* atomic H adsorbed on Mo(321) precovered with 5.4 C per nm², 1.11 nm² cell: rev-vdW-DF2 (remark: the surface itself rearranges; the layer rearranges into a lower form than its reference; the layer has a lower arrangement that the search missed) net QTAIM charge on the adsorbate -0.46 e, work function shift upon adsorption 0.11 eV, maximum harmonic vibrational wavenumber of the adsorbate 1342 cm⁻¹
* Ni(CH3N(CH3)CH2C(CH3)O) adsorbed on Ni/Si-terminated NiSi(010) (axes b < a < c): rev-vdW-DF2 net QTAIM charge on the adsorbate -1.43 e, ΔΦ_ads at an area of 1.16 nm² per adsorbate -1.05 eV, maximum harmonic vibrational wavenumber of the adsorbate 3049 cm⁻¹
* GeH4 on pristine freestanding graphene, associative (non-dissociative) adsorption at 0.77 nm⁻²: r²SCAN+rVV10 net atoms-in-molecules (Bader) charge on the adsorbate 0.00 e, Δφ upon adsorption 0.03 eV
* cyclo[C(C(C)(CH2))CH(O)CHC(C)CHCH]/Ru(0001) adsorption system: rev-vdW-DF2 net QTAIM charge on the adsorbate -1.78 e, ΔΦ_ads at an area of 1.59 nm² per adsorbate -0.52 eV, maximum harmonic vibrational wavenumber of the adsorbate 3083 cm⁻¹
* SiH3SiH2 adsorbed on Ni-terminated δ-Ni2Si(100) (axes b < a < c): rev-vdW-DF2 (remark: a bond is so stretched that an adsorbate may be little more than its pieces) net QTAIM charge on the adsorbate 0.40 e, ΔΦ_ads at an area of 1.05 nm² per adsorbate -0.06 eV, maximum harmonic vibrational wavenumber of the adsorbate 2125 cm⁻¹
* ClF3 adsorbed on the amorphous SiO2 surface carrying 4.1 OH per square nanometre, associative (non-dissociative) adsorption at 0.69 nm⁻²: r²SCAN+rVV10 (remark: one small patch, and a learned potential made the glass; the surface is metastable, as it has a lower form) net atoms-in-molecules (Bader) charge on the adsorbate -0.09 e, vacuum energy level shift on adsorption 0.10 eV
* Ir(CH3)F5 adsorbed on Al/Ir-terminated IrAl(110): rev-vdW-DF2 net QTAIM charge on the adsorbate -1.64 e, ΔΦ_ads at an area of 1.02 nm² per adsorbate 1.14 eV, maximum harmonic vibrational wavenumber of the adsorbate 3043 cm⁻¹
* HCl adsorbed on the amorphous Al2O3 surface carrying 7.2 OH per square nanometre, associative (non-dissociative) adsorption at 0.90 nm⁻²: r²SCAN+rVV10 (remark: one small patch, and a learned potential made the glass; the surface is metastable, as it has a lower form; at best metastable, as a reacted form is lower in r2SCAN+rVV10) net atoms-in-molecules (Bader) charge on the adsorbate -0.04 e, vacuum energy level shift on adsorption 0.36 eV
* ZrCl4 adsorbed at the bare (100) face of cubic TaN, distorted, associative (non-dissociative) adsorption at 0.65 nm⁻²: r²SCAN+rVV10 (remark: the thin slab distorts; the surface is metastable, as it has a lower form) net atoms-in-molecules (Bader) charge on the adsorbate -0.94 e, Δφ upon adsorption 0.33 eV
* amorphous HfO2 with 6.7 F per nm², with adsorbed HF, associative (non-dissociative) adsorption at 0.84 nm⁻²: r²SCAN+rVV10 (remark: one small patch, and a learned potential made the glass; the surface is metastable, as it has a lower form; at best metastable, as a reacted form is lower in r2SCAN+rVV10; a bond of the surface opens) net atoms-in-molecules (Bader) charge on the adsorbate -0.01 e, vacuum energy level shift on adsorption 0.17 eV
* CCHCHC on Ir(211) with 5.5 preadsorbed O atoms per nm², lateral cell area: 1.09 nm²: rev-vdW-DF2 net QTAIM charge on the adsorbate -0.51 e, work function shift upon adsorption -0.35 eV, maximum harmonic vibrational wavenumber of the adsorbate 3093 cm⁻¹
* Ti(C2H4)Br3 on the Al-terminated (110) surface of Al3Ti: rev-vdW-DF2 net QTAIM charge on the adsorbate -2.21 e, ΔΦ_ads at an area of 1.4 nm² per adsorbate 0.16 eV, maximum harmonic vibrational wavenumber of the adsorbate 2992 cm⁻¹
* BHI/Cu(111): rev-vdW-DF2 (remark: some starts fell apart, so it may be short-lived) net QTAIM charge on the adsorbate -0.20 e, ΔΦ_ads at an area of 0.9 nm² per adsorbate -0.29 eV, maximum harmonic vibrational wavenumber of the adsorbate 2519 cm⁻¹
* Al(CH3CH(CH2)CH3)Cl adspecies on (110)-oriented NiAl ending in a mixed Al/Ni layer: rev-vdW-DF2 net QTAIM charge on the adsorbate 0.29 e, ΔΦ_ads at an area of 0.94 nm² per adsorbate -0.16 eV, maximum harmonic vibrational wavenumber of the adsorbate 2997 cm⁻¹
* tricarbonyl(2,3-dimethylbutadiene)ruthenium adsorbed on Co(0001), with a full layer of H in fcc hollows, coverage 1.19 per nm², intact: r²SCAN+rVV10 net atoms-in-molecules (Bader) charge on the adsorbate -0.03 e, Δφ upon adsorption -0.03 eV, size of the Hirshfeld-partitioned spin moment on the adsorbed species 0.00 μ_B
* MoCl2 on β-Mo2N(001) with both Mo and N atoms in the terminating layer: rev-vdW-DF2 net QTAIM charge on the adsorbate -0.62 e, ΔΦ_ads at an area of 1.08 nm² per adsorbate 0.13 eV, maximum harmonic vibrational wavenumber of the adsorbate 336 cm⁻¹
* CHCHCHCHC on Si-terminated C54-TiSi2(111): rev-vdW-DF2 (remark: the surface itself rearranges) net QTAIM charge on the adsorbate -2.32 e, ΔΦ_ads at an area of 1.36 nm² per adsorbate -0.24 eV, maximum harmonic vibrational wavenumber of the adsorbate 3078 cm⁻¹
* star-C4 adsorbed on Si-terminated tetragonal MoSi2(112), star-C4: three bare carbon atoms around a fourth: rev-vdW-DF2 (remark: the surface itself rearranges) net QTAIM charge on the adsorbate -4.43 e, ΔΦ_ads at an area of 1.24 nm² per adsorbate 0.05 eV, maximum harmonic vibrational wavenumber of the adsorbate 1248 cm⁻¹
* SiCl adsorbed on Rh(111) precovered with 7.9 CO per nm², 1.01 nm² cell: rev-vdW-DF2 net QTAIM charge on the adsorbate 0.95 e, work function shift upon adsorption -0.49 eV, maximum harmonic vibrational wavenumber of the adsorbate 639 cm⁻¹
* benzene adsorbed on bare Cu2O(111), associative (non-dissociative) adsorption at 0.81 nm⁻²: r²SCAN+rVV10 net atoms-in-molecules (Bader) charge on the adsorbate 0.04 e, vacuum energy level shift on adsorption -0.63 eV
* Pt(MeCp)Me3 adsorbed on AlN(0001), with NH2 on three in four of the top Al atoms and NH3 on the rest, coverage 1.00 per nm², intact: r²SCAN+rVV10 (remark: the slab has an unscreened polarization field) net atoms-in-molecules (Bader) charge on the adsorbate -0.01 e, vacuum energy level shift on adsorption -0.07 eV
* CH3CHCHC on the Al-terminated (100) surface of RuAl: rev-vdW-DF2 net QTAIM charge on the adsorbate -2.05 e, ΔΦ_ads at an area of 1.07 nm² per adsorbate 0.27 eV, maximum harmonic vibrational wavenumber of the adsorbate 2964 cm⁻¹
* C2H2(ads) on β-Si3N4(0001), surface termination 6.0 NH2/nm² + 6.0 NH/nm², associative (non-dissociative) adsorption at 0.67 nm⁻²: r²SCAN+rVV10 (remark: some Bader basins are ill defined) net atoms-in-molecules (Bader) charge on the adsorbate -0.02 e
* TiCpCl2 adsorbed on N/Ti-terminated TiN(100): rev-vdW-DF2 net QTAIM charge on the adsorbate -0.31 e, ΔΦ_ads at an area of 1.07 nm² per adsorbate 0.25 eV, maximum harmonic vibrational wavenumber of the adsorbate 3154 cm⁻¹
* N2H4 adsorbed on the clean W(110) surface, associative (non-dissociative) adsorption at 0.88 nm⁻²: r²SCAN+rVV10 net atoms-in-molecules (Bader) charge on the adsorbate 0.07 e, Δφ upon adsorption -1.25 eV
* CH2CCHC on the Si-terminated PtSi(011) surface (axes b < a < c): rev-vdW-DF2 net QTAIM charge on the adsorbate -1.42 e, ΔΦ_ads at an area of 1.58 nm² per adsorbate -0.38 eV, maximum harmonic vibrational wavenumber of the adsorbate 3110 cm⁻¹
* atom of sulfur adsorbed on OH- and H-functionalized Si(100)-2×1 (one of each on every dimer, OH groups aligned on the same side of the row), coverage of 0.85 × 10¹⁴ cm⁻²: r²SCAN+rVV10 (remark: a bond of the surface opens) net atoms-in-molecules (Bader) charge on the adsorbate -1.38 e, vacuum energy level shift on adsorption 0.13 eV, size of the Hirshfeld-partitioned spin moment on the adsorbed species 0.00 μ_B
* Zr(CH3) adsorbed on Si-terminated ZrSi2(021) (axes c < a < b): rev-vdW-DF2 net QTAIM charge on the adsorbate 0.90 e, ΔΦ_ads at an area of 0.92 nm² per adsorbate -0.16 eV, maximum harmonic vibrational wavenumber of the adsorbate 2985 cm⁻¹
* adsorption system of PH3 on hydroxylated Y2O3(111) (bixbyite), 3.1 bridging OH nm^-2, associative (non-dissociative) adsorption at 0.52 nm⁻²: r²SCAN+rVV10 net atoms-in-molecules (Bader) charge on the adsorbate 0.00 e, vacuum energy level shift on adsorption -0.13 eV
* HCl on unterminated Ge(111)-(2×2) adatom/rest-atom surface, associative (non-dissociative) adsorption at 0.60 nm⁻²: r²SCAN+rVV10 net atoms-in-molecules (Bader) charge on the adsorbate -0.11 e, vacuum energy level shift on adsorption 0.24 eV